First-principles data

Compound & Space group & System & Method & Remark & Debye temperature Θ$_D$ from the average sound velocity [K] \\
\hline
Pd$_2$AgSn & P4/mmm & - & r²SCAN & doubtful: it relaxed to a cell whose proportions differ from the given one's by over 8% & 203.8 \\
Li$_2$HgGeS$_2$Se$_2$ & Fmm2 & lattice fixed to that of Li$_2$HgSiS$_2$Se$_2$ & GGA-PBEsol & - & 209.8 \\